First-principles data

bare TiN(100), reaction Ru(dmbd)(CO)3 → Ru(CO)3* + dmbd* (Ru(dmbd)(CO)3 = tricarbonyl(2,3-dimethylbutadiene)ruthenium) at a full inhibitor layer of trimethoxy(propyl)silane (bound by Si(nPr)(OMe)3 → SiC5H13O2* + CH3O*; 1.7 per nm²), less one molecule per cell,, 1.78 nm² cell, gas at 10 Pa | transition-state theory on r2SCAN+rVV10 (remark: not checked against measurements; a by-product's leaving isn't counted; an unconfirmed saddle; its electronic state is in doubt; with estimated vibrations) | lg(r_net / s⁻¹) per site, competing pathways excluded, T = 150 °C: -1.7 | lg(r_net / s⁻¹) per site, competing pathways excluded, T = 250 °C: 0.9 | lg(r_net / s⁻¹) per site, competing pathways excluded, T = 350 °C: 0.6
gaseous Zr(OiPr)2, name: diisopropoxozirconium | ωB97X-D3(BJ) (remark: a ground state's spin is unsure) | distance between the central Zr atom and a coordinating O atom: 1.900 Å | angle subtended at Zr by two O atoms: 124 °
ion-pair production in the gas phase (e + GaCl(OH2) → H2O⁺ + GaCl⁻ + e) | B2GP-PLYP-D3(BJ)//ωB97X-D3(BJ) (remark: not checked against measurements) | thermochemical threshold at 0 K: 12.60 eV
H-terminated Si(110) (apart from the reaction site), band of the antisymmetric stretch of H bonded to two Si (one mode per cell) at the reacting site after the step SiH3* → SiH* + H2(g) (at two bonded surface atoms (Ge-SiH3 and Ge-H)), 1.3 nm² surface cell | DFT (PBEsol) (remark: the product may have lower forms) | harmonic vibrational wavenumber ν̃: 1594 cm⁻¹
gas-phase reaction BH2N(CH3)2 → BH2NCH3 + CH3 | CCSD(T)//PBE0-D3(BJ) (remark: not checked against measurements) | enthalpy of reaction at 298 K: 376.7 kJ mol⁻¹
clean Al-terminated Al5Mo(0001) surface (R-3c), smallest surface unit cell | LAK + Boltzmann transport (remark: the same calculation in r2SCAN missed its lab check on pure metals) | degree of diffuse electron scattering, 1 - p (0 when purely specular): 0.432 | surface-scattering contribution to the resistivity–thickness product per surface, thick-film limit: 20.44 μΩ cm nm | 1 - p, unrelaxed (0 for a specular surface): 0.447 | (ρ − ρ_bulk)·d per surface of a thick film in the fully diffuse limit: 47.32 μΩ cm nm
amorphous SiBCN with 8% H (modelled as Si28B24N54C8H10), reaction B-N + H2O → B-OH + H-N of one molecule with one B-N bond, at one 1.49 Å bond picked as typical, with the attacked B bonded to 2 N and 1 C, and the leaving N to 1 B and 2 Si at angles of 104° and 129° to the bond, at the transition state | r2SCAN+rVV10 (remark: the glass is a bond-switching model) | imaginary wavenumber ν̃‡ with the spectator glass atoms fixed: 1405 cm⁻¹ | B–N distance (attacked atom to leaving atom): 1.70 Å | B–O distance (attacked atom to the molecule's O): 1.57 Å | distance between the O of the molecule and the transferred H: 1.27 Å | r(leaving N···transferred H): 1.31 Å
Zr-doped rutile TiO2 (3 Zr replacing Ti in 8 formula units), single-domain Cm phase at 0 K, one quasirandom cell, lattice parameters fixed at their stress-free values, ideal rutile frame with a ≤ b | DFT-LDA (remark: the same calculation in r2SCAN+rVV10 missed its lab check; the cell is polar, so this may be a frozen ferroelectric's response; undoped rutile TiO2 comes out much too soft) | smallest principal component of the static permittivity tensor: 58.8 | middle eigenvalue of the static dielectric tensor: 88.2 | highest principal value of the static permittivity tensor: 338
single Ru adatom on a (1×1) Ru monolayer on Ta(110) | DFT (PBEsol) (remark: the clean slab's structure differs between functionals; the added element's arrangement is assumed) | nearest Ru neighbor distance in the transition-state geometry of the most favorable hop: 2.34 Å | adatom height at the transition state of the easiest hop, relative to the clean surface's outermost atom: 0.19 Å | Bader charge at the transition state of the lowest-barrier hop: -0.46 e | absolute value of the Hirshfeld-projected spin moment on the adatom, easiest-hop TS: 0.00 Bohr magnetons
the reaction BC* → B* + C* on Mo(321) | r2SCAN+rVV10//rev-vdW-DF2 (remark: not checked against measurements) | ΔEr (each adsorbed species calculated separately): 0.53 eV
second transition state in the aqueous cleavage of the Si-N bond of Si(NH2)3-N(SiH3)2 (a cluster model of silicon nitride) by HO2⁻ (keeping its O-O bond), 3 further explicit waters, etchant at 1 mol/L, associative path; at this point: Si-N breaks and H transfer | B3LYP-D4/C-PCM | interatomic distance r(Si-N) for the bond to the departing group: 2.449 Å | imag. freq. (abs. value): 165 cm⁻¹
monoclinic Al8Mo3 (C2/m), Mo-rich by 0.2 at.%, β = 101° | RPBE + transition-state theory with r2SCAN vibrations (remark: the same calculation in r2SCAN missed its lab check on diffusion in compounds; a lower path may exist) | Ea(Df.u., ∥ b, 300 °C) for net transport of whole formula units, non-tracer: 2.06 eV | lg(D∥b/(cm²/s)) for net, non-tracer transport of complete formula units, T = 100 °C: -32.7 | lg(D∥b/(cm²/s)) for net, non-tracer transport of complete formula units, T = 300 °C: -22.9 | lg(D∥b/(cm²/s)) for net, non-tracer transport of complete formula units, T = 400 °C: -20.3
wurtzite AlN with 33.3% Y on the cation sublattice, (0001) thin film under +1% biaxial strain, one quasirandom Al32Y16N48 supercell, monodomain state | DFT (PBEsol) (remark: not checked against measurements) | stiffness tensor element c11: 239 GPa | stiffness tensor element c12: 125 GPa | stiffness tensor element c13: 116 GPa | stiffness tensor element c33: 198 GPa | stiffness tensor element c44: 79 GPa
orthorhombic Hf0.5Zr0.5O2(100) on amorphous SiO2, O atom (bonded to 1 Si at 1.69 Å, 1 Zr at 2.20 Å and 1 Hf at 2.48 Å; 2.0 Å from the defect's centre; 0.1 Å into the amorphous SiO2 from the interface) at an O vacancy (charge +2; 1.8 Å into the orthorhombic Hf0.5Zr0.5O2 from the interface) in a stack | HSE06 ΔSCF (remark: atoms' shifts narrowly missed their lab check; one small model of the interface; the alloy is an ordered stand-in) | ΔBE (O 1s, same atom, with defect minus without): 1.43 eV
amorphous Ga2O3, Ga atom (bonded to 4 O; 2.95 Å from the defect) at an O vacancy holding one H (charge -1; as H on metal; the missing O was bonded to 3 Ga; nearest metals Ga at 1.7 Å, Ga at 1.8 Å, Ga at 2.5 Å, Ga at 3.0 Å and Ga at 3.7 Å) | LAK on r2SCAN geometries (remark: such values missed their lab check; a learned potential made the glass; metals trap two of the electrons, and in HSE06 such forms are almost never as stable as charge +1) | ⁷¹Ga QCC (C_Q): 33.2 MHz
bare Cu(111) slab, Zr atom (bonded to 4 Br, and to 3 Cu of the surface) of intact adsorbed ZrBr4, adsorption density 1.14 nm⁻² | RPBE ΔSCF on r2SCAN+rVV10 geometries (remark: not checked against measurements; less sure for a transition metal in a compound) | EB(Zr 3d5/2) + Φ(adsorbate-free surface) − EB(Zr 3d5/2 of Zr bonded to 4 Br in gas-phase ZrBr4): -3.49 eV
non-crystalline In-Ga oxide of metal composition In:Ga = 1:2, O atom (bonded to 1 In and 2 Ga; 2.43 Å from the defect) at interstitial H (charge -1; as a hydroxyl; nearest metals Ga at 2.3 Å, Ga at 2.5 Å, In at 2.7 Å, Ga at 2.9 Å and In at 3.1 Å) | r2SCAN meta-GGA (remark: such values missed their lab check; a learned potential made the glass; metals trap two of the electrons, and in HSE06 such forms are almost never as stable as charge +1) | nuclear quadrupole coupling constant C_Q of ¹⁷O: 4.74 MHz | ηQ: 0.41
alpha-Al2O3 (R-3c), interstitial H next to interstitial O, charge +1, C1 symmetry, local vibrational mode: the 2nd highest of 4, a bend or wag of H across its bond to O | HSE06 at r2SCAN's lattice | ω_harm (80-site cell, 1 k-point): 1595 cm⁻¹
free-standing (112)-oriented anatase TiO2 film (I41/amd, 6 cation layers thick), 1 O replaced by 2 F apiece on each surface per 29 Å² cell | LDA on r2SCAN+rVV10 geometries (remark: not checked against measurements; these methods wrongly put other TiO2 phases below rutile) | energy relative to the bulk rutile (P42/mnm) phase and free HF and H2O at 0 K: 13.9 meV per cation | total energy of the uncleaved crystal relative to that of bulk rutile (space group P42/mnm): -35.8 meV per cation
SiH(NMe2)3 adsorbed on bare Ir(111), intact molecule, surface coverage 0.98 nm^-2 | r2SCAN+rVV10 (remark: this method missed its lab check; at best metastable, as a reacted form is lower in r2SCAN+rVV10) | adsorption energy, negative when adsorption is favourable: -1.92 eV
Σ59(553)[1-10] symmetric tilt GB in fcc Ag | r2SCAN meta-GGA (remark: not checked against measurements) | ideal work of separation referenced to relaxed pristine surfaces: 1.53 J/m^2 | ideal work of cleavage of the bulk crystal on the GB planes: 2.00 J/m^2
gas-phase dissociative electron attachment e⁻ + Ni(C2Me2)(CO)3 → Ni(C2Me2)(CO)2⁻ + CO, C2Me2: 2-butyne | PBE0-D3(BJ)//ωB97X-D3(BJ) (remark: not checked against measurements; the double hybrid and the other functionals disagree) | thermochemical threshold at 0 K: 0.28 eV
Co(CO)4 → Co(CO)3 + CO (gas phase) | r2SCAN-D4//ωB97X-D3(BJ) (remark: not checked against measurements) | bond strength (BDE, 0 K): 1.56 eV
amorphous InGaZnO4 quenched at 3 K/ps, O atom (bonded to 1 In, 2 Ga and 1 Zn; 3.41 Å from the defect) at an O vacancy (charge +2; the missing O was bonded to 3 In and 1 Zn; nearest metals In at 2.2 Å, In at 2.3 Å, In at 2.6 Å, Zn at 2.7 Å and Ga at 3.1 Å) | HSE06 on r2SCAN geometries (remark: such values missed their lab check; a learned potential made the glass; the sign means little, as η is near 1) | nuclear quadrupole coupling constant C_Q of ¹⁷O: 2.24 MHz